First-principles data

With r²SCAN, we obtain for BaTiO3 in P4mm (tetragonal perovskite cell, (010) plane sheared in [101], only that shear stress nonzero) (remark: in r2SCAN the structure is unstable, or nearly so, even before it's strained; the structure may change to another form before the highest stress) a Ti-O bond length (most elongated bond of this type) under a shear strain of 31.5% of 3.658 Å, a Ti-O bond length (most elongated bond of this type) under a shear strain of 35% of 3.785 Å and a Ti-O bond length (most elongated bond of this type) under a shear strain of 35.9% of 3.817 Å.